When a neutral vacant nitrogen site (Va_N) in Sc8C3N (space group R-3m) (48-atom supercell, elemental reference states) is calculated with PBEsol, the defect formation energy is 4.38 eV.
When Mg2ZrO4 (space group C2/m) is calculated with r²SCAN, the calculated band gap is 4.48 eV.